HSE06 run on NaCoZr2F11 (space group C2/m) finished: calculated band gap = 5.2 eV
HSE06 run on Eu2VSbO7 (space group Ima2) finished: calculated band gap = 0.2 eV
HSE06 run on CsLiRuCl6 (space group P312) finished: calculated band gap = 1.8 eV
HSE06 run on Tl4Pa3SbO12 (space group Im-3m) finished: calculated band gap = 3.5 eV
HSE06 run on NaMgNiIO6 (space group P312) finished: calculated band gap = 3.8 eV
HSE06 run on TiCl3 (space group C2/c) finished: calculated band gap = 2.6 eV
r²SCAN run on K2DyHoO4 (space group P2/m) (remark: 4f levels left out) finished: calculated band gap = 4.5 eV
r²SCAN run on Y3CoIn3Sn2 (space group P-62m) finished: calculated band gap = 0.0 eV
r²SCAN run on LaMgCu (space group P-62m) finished: calculated band gap = 0.0 eV
HSE06 run on NaMgMnBr5 (space group C2/c) finished: calculated band gap = 4.7 eV
r²SCAN run on Zr3Ru4Al (space group Pmmm) finished: calculated band gap = 0.0 eV
HSE06 run on γ-S (space group P2/c) finished: calculated band gap = 3.1 eV; vs experimental value: S (Fddd): band gap = 2.5 eV
HSE06 run on CsReOF6 (space group P21/c) finished: calculated band gap = 5.2 eV
r²SCAN run on Li6CdTl5 (space group Immm) finished: calculated band gap = 0.0 eV
HSE06 run on Na4Li2SnO5 (space group I4mm) finished: calculated band gap = 4.0 eV
HSE06 run on KVBr4 (space group P-1) finished: calculated band gap = 2.4 eV
r²SCAN run on SrSO4 (space group P21/c) finished: calculated band gap = 6.9 eV
r2SCAN+U run on FrMgCoF6 (space group Imma) finished: calculated band gap = 2.5 eV
r2SCAN+rVV10 run on Mg4GeSe6 (space group Cc) finished: calculated band gap = 1.5 eV
r²SCAN run on Y4SiPS2 (space group P2/m) finished: calculated band gap = 0.0 eV
HSE06 run on Na3Tm2BiS6 (space group C2/m) (remark: 4f levels left out) finished: calculated band gap = 3.6 eV
HSE06 run on NaC3O3N3H3Cl (space group P63/mmc) finished: calculated band gap = 5.7 eV
HSE06 run on CsRe(H3PO4)(HPO4)2 (space group P-1) finished: calculated band gap = 3.3 eV
HSE06 run on Ba2CrWO6 (space group I4/mmm) finished: calculated band gap = 1.7 eV